DFT results

Calculations on the oxidative addition reaction MoI₄ + HCl → MoHClI₄ in the gas phase with PBE0-D3(BJ)//ωB97X-D3(BJ) (remark: the same calculation in ωB97M-V missed its lab check on activation energies) yield an activation enthalpy ΔH‡ at 298 K for the singlet pathway from isolated reactants of 118.8 kJ/mol.
Calculations on the gas-phase reaction Zn(OtBu)2 + H2O → Zn(OH)(OtBu) + tBuOH with PBE0-D3(BJ) (remark: not checked against measurements; the saddle lies below the separated products; the reactants first form a complex; the barrier from the reactants' complex may be much higher) yield a one-step enthalpic barrier at 298 K, measured from the isolated reactants of -28.0 kJ/mol and an activation entropy ΔS‡ at 298 K and 1 bar, elementary step, referenced to the isolated reactants of -160 J/(mol K).
Calculations on MoO₂Br₂ + CH₄ → Mo(CH₃O)(OH)Br₂ (addition, gas phase) with PBE0-D3(BJ)//ωB97X-D3(BJ) (remark: not checked against measurements) yield an activation enthalpy ΔH‡ at 298 K for the singlet pathway from isolated reactants of 318.0 kJ/mol.
With PW6B95-D3(BJ)//ωB97X-D3(BJ) (ωB97X-V for some structures), we obtain for the gas-phase reaction MoOF4 + SiH3OH → Mo(OSiH3)(OH)F4 (second reactant: a molecular model of a lone silanol, in its smallest model; surface modeled: silica) (remark: not checked against measurements) an activation enthalpy ΔH‡ at 298 K for the singlet pathway from isolated reactants of 85.9 kJ/mol.
Calculations on the gas-phase reaction Ru(C2H5)Cp(CO) + Si(OH)3(Si(OH)3) → Ru(Si(OH)3)2(C2H5)Cp(CO) (second reactant: a molecular model of an oxygen vacancy, which is an Si-Si bond; surface modeled: silica) with PW6B95-D3(BJ)//ωB97X-D3(BJ) (remark: not checked against measurements) yield an activation enthalpy ΔH‡ at 298 K for the singlet pathway from isolated reactants of 58.5 kJ/mol.
With PW6B95-D3(BJ)//ωB97X-D3(BJ), we obtain for the gas-phase reaction CoCp2 + SiH(NH2)3 → CoHCp + Si(NH2)3(cyclo[CHCHCHCHCH]) (second reactant: a molecular model of a hydride on nitride; surface modeled: silicon nitride) (remark: not checked against measurements; the saddle lies below the separated products; another of the model's groups binds in the highest saddle, which may lie too low) an enthalpy change from separated reactants to the quartet-path TS at 298 K of 95.5 kJ/mol.
With r²SCAN-D4//PBE0-D3(BJ), we obtain for the gas-phase reaction Co(MeCp)(C2H4)2 + NH3 → Co(NH2)(C2H4)2 + MeCpH (remark: not checked against measurements; the products need a change of spin; the barrier from the reactants' complex may be much higher) a one-step enthalpic barrier at 298 K, measured from the isolated reactants of 202.5 kJ/mol.
Calculations on the gas-phase protolysis IrCp(CO)2 + CH3OH → Ir(CH3O)(CO)2 + CpH with PBE0-D3(BJ)//ωB97X-D3(BJ) (remark: the same calculation in ωB97M-V missed its lab check on activation energies; the saddle lies below the separated products) yield an activation enthalpy ΔH‡ at 298 K for the singlet pathway from isolated reactants of 85.2 kJ/mol.
With CCSD(T)//ωB97X-D3(BJ) (ωB97X-V for some structures), we obtain for the protonolysis reaction MoF₆(g) + HCOOH(g) → Mo(HCOO)F₅(g) + HF(g) (remark: the same calculation in ωB97M-V missed its lab check on activation energies; its basis overbinds saddles with such heavy atoms, so the barrier is probably too low) an activation enthalpy ΔH‡ at 298 K for the singlet pathway from isolated reactants of 38.5 kJ/mol.
With PBE0-D3(BJ), we obtain for the gas-phase reaction SiMe3(NHSiMe3) + NH3 → SiMe3(NH2) + SiMe3(NH2) (remark: not checked against measurements; the barrier from the reactants' complex may be much higher) a one-step enthalpic barrier at 298 K, measured from the isolated reactants of 152.8 kJ/mol and an activation entropy ΔS‡ at 298 K and 1 bar, elementary step, referenced to the isolated reactants of -164 J/(mol K).
Calculations on the abstraction RhCl₃(g) + SiH₃(g) → RhCl₂(g) + SiH₃Cl(g) with ωB97M-V//ωB97X-D3(BJ) (remark: this method missed its lab check on activation energies; a ground state's spin is unsure) yield an activation enthalpy at 298 K relative to the separated reactants on the doublet surface of -246.0 kJ/mol.
Calculations on the gas-phase reaction Al(NMe2)3 → AlH(NMe2)2 + MeN=CH2 with CCSD(T)//PBE0-D3(BJ) (remark: not checked against measurements) yield an enthalpy of activation, ΔH‡, at T = 298 K for one step of 184.5 kJ/mol.
Calculations on the gas-phase reaction Ta(OEt)5 + H2O → Ta(OH)(OEt)4 + EtOH with ωB97M-V//PBE0-D3(BJ) (remark: not checked against measurements; the saddle lies below the separated products; the reactants first form a complex; the barrier from the reactants' complex may be much higher) yield a one-step enthalpic barrier at 298 K, measured from the isolated reactants of -17.9 kJ/mol, a ΔG‡ (298 K, 1 bar), one step, relative to separated reactants of 33 kJ/mol, a ΔG‡ (500 K, 1 bar), one step, relative to separated reactants of 66 kJ/mol and a ΔG‡ (700 K, 1 bar), one step, relative to separated reactants of 99 kJ/mol.
With PBE0-D3(BJ)//ωB97X-D3(BJ), we obtain for the gas-phase abstraction Ru(C2H5)Cp(CO)2 + CH3 → Ru(CH3CH)Cp(CO)2 + CH4 (remark: the same calculation in ωB97M-V missed its lab check on activation energies) an activation enthalpy at 298 K relative to the separated reactants on the doublet surface of 21.1 kJ/mol.
With r²SCAN-D4//PBE0-D3(BJ), we obtain for the gas-phase reaction SiMe3(OEt) + H2O → SiMe3(OH) + EtOH (remark: not checked against measurements; the barrier from the reactants' complex may be much higher) a one-step enthalpic barrier at 298 K, measured from the isolated reactants of 112.7 kJ/mol.
Calculations on the gas-phase reaction V(OMe)4 + NH3 → V(NH2)(OMe)3 + MeOH with ωB97M(2)//PBE0-D3(BJ) (remark: not checked against measurements; the barrier from the reactants' complex may be much higher) yield a one-step enthalpic barrier at 298 K, measured from the isolated reactants of 51.3 kJ/mol.
With r²SCAN-D4//ωB97X-D3(BJ), we obtain for the gas-phase reaction WF6 + SiH(OSiH3)3 → W(Si(OSiH3)3)F5 + HF (second reactant: a molecular model of a hydride; surface modeled: silica) (remark: not checked against measurements) an activation enthalpy ΔH‡ at 298 K for the singlet pathway from isolated reactants of 198.5 kJ/mol.
With ωB97M-V//PBE0-D3(BJ), we obtain for the gas-phase reaction GaH2(CF3) → GaH + CHF3 (remark: not checked against measurements) an enthalpy of activation, ΔH‡, at T = 298 K for one step of 255.8 kJ/mol, a Gibbs free energy of activation at 298 K and 1 bar (one step) of 253 kJ/mol, a Gibbs free energy of activation at 500 K and 1 bar (one step) of 252 kJ/mol and a Gibbs free energy of activation at 700 K and 1 bar (one step) of 251 kJ/mol.
With ωB97M-V//PBE0-D3(BJ), we obtain for the gas-phase reaction Si(NMe2)3(OEt) → Si(NMe2)3(OH) + C2H4 (remark: not checked against measurements) an enthalpy of activation, ΔH‡, at T = 298 K for one step of 267.5 kJ/mol, a Gibbs free energy of activation at 298 K and 1 bar (one step) of 266 kJ/mol, a Gibbs free energy of activation at 500 K and 1 bar (one step) of 265 kJ/mol and a Gibbs free energy of activation at 700 K and 1 bar (one step) of 264 kJ/mol.
With r²SCAN-D4//PBE0-D3(BJ), we obtain for the gas-phase reaction TiCp(OMe)3 + NH3 → Ti(NH2)(OMe)3 + CpH (remark: not checked against measurements; the barrier from the reactants' complex may be much higher) a one-step enthalpic barrier at 298 K, measured from the isolated reactants of 101.6 kJ/mol.
Calculations on the gas-phase reaction CH3CH2OH + Si(OCH3)(OSiH3)3 → Si(OH)(OSiH3)3 + CH3CH2OCH3 (second reactant: a molecular model of a methoxy group; surface modeled: silica) with PBE0-D3(BJ)//ωB97X-D3(BJ) (remark: not checked against measurements) yield an activation enthalpy ΔH‡ at 298 K for the singlet pathway from isolated reactants of 264.3 kJ/mol.
With ωB97M(2)//PBE0-D3(BJ), we obtain for the gas-phase reaction Hf(NMe2)4 → HfH(NMe2)3 + MeN=CH2 (remark: not checked against measurements; the saddle lies below the separated products) an enthalpy of activation, ΔH‡, at T = 298 K for one step of 173.3 kJ/mol.
With r²SCAN+rVV10//PBE0-D3(BJ), we obtain for the gas-phase reaction Si(CH3)3(OCH(CH2N(CH3)2)(CH3)) → CH3N(CH3)CH2CHCH2 + Si(CH3)3(OH) (remark: the same calculation in ωB97M-V missed its lab check on main-group barriers) a ΔH‡ at 298 K for one step of 240.6 kJ/mol.
Calculations on the gas-phase reaction WF6 + C6H5OH → W(OC6H5)F5 + HF (second reactant: a molecular model of a phenolic hydroxyl; surface modeled: an oxidised carbon mask, or a resist) with ωB97M-V//ωB97X-D3(BJ) (remark: not checked against measurements) yield an activation enthalpy ΔH‡ at 298 K for the singlet pathway from isolated reactants of 68.6 kJ/mol.
With PBE0-D3(BJ)//ωB97X-D3(BJ), we obtain for the reaction of SiCl(CH₃)₃ with Si₂H₆ to form CH₃SiCl(CH₃)SiH₃ and SiH₃CH₃ in the gas phase (remark: not checked against measurements) an activation enthalpy ΔH‡ at 298 K for the singlet pathway from isolated reactants of 311.4 kJ/mol.
With PW6B95-D3(BJ)//ωB97X-D3(BJ), we obtain for the gas-phase reaction SiCl3(CH2CH2CH3) + SiH3OSiOSiH3 → SiCl(OSiH3)2(SiCl2(CH2CH2CH3)) (second reactant: a molecular model of a twofold Si, which is a silylene; surface modeled: silica) (remark: not checked against measurements) an activation enthalpy ΔH‡ at 298 K for the singlet pathway from isolated reactants of 42.3 kJ/mol.
Calculations on the gas-phase addition MoOF4 + HCl → Mo(OH)ClF4 with r²SCAN-D4//ωB97X-D3(BJ) (remark: not checked against measurements) yield an activation enthalpy ΔH‡ at 298 K for the singlet pathway from isolated reactants of 79.8 kJ/mol.
Calculations on the gas-phase reaction ZnCl(NMe2) → ZnHCl + MeN=CH2 with r²SCAN-D4//PBE0-D3(BJ) (remark: not checked against measurements) yield an enthalpy of activation, ΔH‡, at T = 298 K for one step of 168.0 kJ/mol.
Calculations on the gas-phase reaction Si(NEtMe)4 + H2O → Si(NEtMe)3(OH) + HNEtMe with ωB97M(2)//PBE0-D3(BJ) (remark: not checked against measurements; the barrier from the reactants' complex may be much higher) yield a one-step enthalpic barrier at 298 K, measured from the isolated reactants of 106.3 kJ/mol.
Calculations on the gas-phase reaction Si(CH3)3(OCH3) + B(OH)(OSiH3)2 → Si(CH3)3(OB(OSiH3)2) + CH3OH (second reactant: a molecular model of boron's hydroxyl; surface modeled: silica) with ωB97M-V//ωB97X-D3(BJ) (remark: not checked against measurements) yield an activation enthalpy ΔH‡ at 298 K for the singlet pathway from isolated reactants of 103.4 kJ/mol.
With CCSD(T)//PBE0-D3(BJ), we obtain for the gas-phase reaction Hf(iBu)Cl3 → HfHCl3 + Me2C=CH2 (remark: not checked against measurements; the saddle lies below the separated products) an enthalpy of activation, ΔH‡, at T = 298 K for one step of 106.9 kJ/mol.
Calculations on the gas-phase reaction MoOCl4 + Si(NH2)(OSiH3)3 → Mo(NHSi(OSiH3)3)(OH)Cl4 (second reactant: a molecular model of an amino group on oxide; surface modeled: silicon oxynitride) with r²SCAN-D4//ωB97X-D3(BJ) (ωB97X-V for some structures) (remark: not checked against measurements) yield an activation enthalpy ΔH‡ at 298 K for the singlet pathway from isolated reactants of 112.6 kJ/mol.